DFT results

Q: What does rev-vdW-DF2+U give for Fe-site In (site 1 of 2) in monoclinic Rb₄K₂Fe₂O₅ (No. 8) (site fraction 1/4)?
A: The total magnetic moment per cell is 5.002 μ_B and the maximum atom-resolved spin moment is 3.886 μ_B.

Q: What does LDA give for In-site Sr in cubic indium digermanate (In₂Ge₂O₇) (No. 227) (site fraction 1/8)?
A: The total magnetic moment per cell is 0.999 μ_B and the maximum atom-resolved spin moment is 0.069 μ_B.

Q: What does LDA give for F-site Cl in rutile nickel difluoride (site fraction 1/16)?
A: The total magnetic moment per cell is 0.000 μ_B and the maximum atom-resolved spin moment is 1.570 μ_B.

Task: estimate the r²SCAN result for Cl-site Se (4-fold site) in monoclinic rubidium tetrachloroaurate(III) (RbAuCl₄) (No. 15) (site fraction 1/24).
Answer: total magnetic moment per cell 1 μ_B and maximum atom-resolved spin moment 0.560 μ_B

Task: estimate the LDA result for N substituting for O (site 2 of 3) in LiTaO3 (P-1) (1 in 18).
Answer: total magnetic moment per cell 1 μ_B and maximum atom-resolved spin moment 0.667 μ_B

Q: What does PBEsol+U give for neutral Cu on the Li site in tetragonal LiSr₂CuO₄ (No. 123) (periodic cell with 32 atoms) (remark: doubtful)?
A: The total magnetic moment per cell is 0.223 μ_B and the maximum atom-resolved spin moment is 0.196 μ_B.

Q: What does optB88-vdW give for Si-site Cu (site 2 of 2) in kyanite (Al₂SiO₅) (site fraction 1/8)?
A: The total magnetic moment per cell is 2.998 μ_B and the maximum atom-resolved spin moment is 1.013 μ_B.

Q: What does r²SCAN+D3(BJ) give for Bi-site Sr (site 3 of 3) in tsumoite (bismuth monotelluride) (site fraction 1/18) (remark: doubtful: the moment doesn't fit the electron count, so bands are partly filled on this k-mesh)?
A: The total magnetic moment per cell is 0.778 μ_B and the maximum atom-resolved spin moment is 0.090 μ_B.

Task: estimate the r²SCAN+D3(BJ) result for a neutral missing Tl atom in monoclinic RbTlS (No. 12) (periodic cell with 36 atoms).
Answer: total magnetic moment per cell 1 μ_B and maximum atom-resolved spin moment 0.107 μ_B

Task: estimate the PBEsol result for Np-site Ta (next to 4 O and 2 S) in cubic Np₄SO₃ (No. 221) (Ta doping level: 6.25%).
Answer: total magnetic moment per cell 50.8 μ_B and maximum atom-resolved spin moment 3.172 μ_B

Q: What does PBEsol give for O-site N (5-fold site) in orthorhombic CaPdO₃ (No. 63) (site fraction 1/30)?
A: The total magnetic moment per cell is 1 μ_B and the maximum atom-resolved spin moment is 0.592 μ_B.

Q: What does PBEsol+SOC give for neutral Zr on the Rh site in cubic ZrRhAs (No. 216) (periodic cell with 24 atoms)?
A: The total magnetic moment per cell is 3.069 μ_B, the maximum atom-resolved spin moment is 0.725 μ_B and the magnitude of the largest atomic orbital magnetic moment is 0.015 μ_B.

Q: What does WC give for a neutral missing Ba atom (11-fold site) in orthorhombic barium orthothiosilicate (Ba₂SiS₄) (No. 40) (periodic cell with 28 atoms) (remark: doubtful: the moment doesn't fit the electron count, so bands are partly filled on this k-mesh)?
A: The total magnetic moment per cell is 1.01 μ_B and the maximum atom-resolved spin moment is 0.477 μ_B.

Q: What does HSE06 give for P-site Sn (site 2 of 2) in trigonal In₃PSb₂ (No. 156) (site fraction 1/6) (remark: doubtful: a missing or small moment may come from starting with too little spin, or none)?
A: The total magnetic moment per cell is 0.000 μ_B and the maximum atom-resolved spin moment is 0.000 μ_B.

Task: estimate the PBEsol result for Se-site Sb (site 2 of 2) in trigonal ordered HgS₀.₇₅Se₀.₂₅ (No. 156) (site fraction 1/6) (remark: doubtful: the moment doesn't fit the electron count, so bands are partly filled on this k-mesh).
Answer: total magnetic moment per cell 0.679 μ_B and maximum atom-resolved spin moment 0.125 μ_B

Q: What does LDA give for U-site Zr in orthorhombic UWB₄ (No. 65) (site fraction 1/4) (remark: doubtful)?
A: The total magnetic moment per cell is 0.000 μ_B.

Task: estimate the PBEsol result for a neutral In-on-Ni antisite (next to 4 In and 8 Ni) in Ni6InGa (P4/mmm) (32-atom cell) (remark: doubtful: a reported test of magnetic order or of stability may not show what is said of it).
Answer: total magnetic moment per cell 3.31 μ_B

Q: What does r²SCAN+rVV10 give for Fe-site Cu in orthorhombic Na₂FeSe₂ (No. 72) (site fraction 1/6) (remark: not the ground state)?
A: The total magnetic moment per cell is 21 μ_B and the maximum atom-resolved spin moment is 3.490 μ_B.

Task: estimate the LAK result for Sn-site Al in orthorhombic TiSnS₄ (No. 17) (site fraction 1/4).
Answer: total magnetic moment per cell 1 μ_B and maximum atom-resolved spin moment 0.315 μ_B

Task: estimate the TASK result for Cr-site Ni (site 1 of 2) in monoclinic CaCrF₅ (No. 12) (site fraction 1/4) (remark: doubtful).
Answer: total magnetic moment per cell 0.237 μ_B and maximum atom-resolved spin moment 2.908 μ_B

Q: What does AM05 give for Br substituting for O (site 3 of 3) in β-Li3PO4 (Pmn21) (1 in 16)?
A: The total magnetic moment per cell is 1 μ_B and the maximum atom-resolved spin moment is 0.449 μ_B.

Q: What does N12 give for Ta-site Sn in monoclinic lanthanum orthotantalate (No. 14) (Sn doping level: 12.5%)?
A: The total magnetic moment per cell is 1.001 μ_B and the maximum atom-resolved spin moment is 0.413 μ_B.

Q: What does AM05 give for a neutral missing Al atom (site 2 of 6) in monoclinic Al₆As₅Sb (No. 6) (periodic cell with 24 atoms) (remark: doubtful)?
A: The total magnetic moment per cell is 0.050 μ_B and the maximum atom-resolved spin moment is 0.004 μ_B.

Task: estimate the WC result for a neutral missing Cd atom (site 1 of 3) in monoclinic ordered Mg₀.₂₅Cd₀.₇₅Te (No. 6) (periodic cell with 32 atoms) (remark: doubtful: the moment doesn't fit the electron count, so bands are partly filled on this k-mesh).
Answer: total magnetic moment per cell 1.23 μ_B and maximum atom-resolved spin moment 0.215 μ_B

Q: What does r²SCAN give for neutral interstitial Mg in orthorhombic Mg₂OS (No. 59) (periodic cell with 32 atoms) (remark: doubtful: the moment doesn't fit the electron count, so bands are partly filled on this k-mesh)?
A: The total magnetic moment per cell is 0.741 μ_B and the maximum atom-resolved spin moment is 0.165 μ_B.

Q: What does DD-RSH-CAM give for neutral Se on the Ag site in monoclinic SrYAgSe₃ (No. 12) (periodic cell with 36 atoms) (remark: doubtful: a hybrid seldom loses a moment, so this one has probably kept a false state from its start)?
A: The total magnetic moment per cell is 0.000 μ_B and the maximum atom-resolved spin moment is 0.000 μ_B.

Task: estimate the r²SCAN result for neutral Cd on the Te site in tetragonal Cd₇Se₅Te₂ (No. 119) (periodic cell with 28 atoms) (remark: doubtful: the moment doesn't fit the electron count, so bands are partly filled on this k-mesh).
Answer: total magnetic moment per cell 0.751 μ_B and maximum atom-resolved spin moment 0.089 μ_B

Q: What does PBEsol give for a neutral missing Te atom (3-fold site) in triclinic Ca₂NiTe₄O₁₀Cl₂ (No. 2) (periodic cell with 38 atoms)?
A: The total magnetic moment per cell is 4 μ_B and the maximum atom-resolved spin moment is 0.887 μ_B.

Q: What does r²SCAN give for a neutral missing P atom (site 4 of 5) in orthorhombic In₅GaP₅Sb (No. 25) (periodic cell with 24 atoms) (remark: doubtful)?
A: The total magnetic moment per cell is 0.482 μ_B and the maximum atom-resolved spin moment is 0.053 μ_B.

Task: estimate the PBEsol result for Zr substituting for Sr (9-fold site) in Sr4Ti3O10 (I4/mmm) (12.5% Zr) (remark: doubtful: the moment doesn't fit the electron count, so bands are partly filled on this k-mesh).
Answer: total magnetic moment per cell 0.825 μ_B and maximum atom-resolved spin moment 0.153 μ_B

Q: What does r²SCAN-L give for a neutral missing K atom in monoclinic potassium tetraiodoaurate(III) (KAuI₄) (No. 14) (periodic cell with 24 atoms)?
A: The total magnetic moment per cell is 1.015 μ_B and the maximum atom-resolved spin moment is 0.123 μ_B.

Q: What does OFR2 give for F-site O (2-fold site) in rhombohedral NaAgTl₂F₆ (No. 146) (site fraction 1/18)?
A: The total magnetic moment per cell is 1 μ_B and the maximum atom-resolved spin moment is 0.454 μ_B.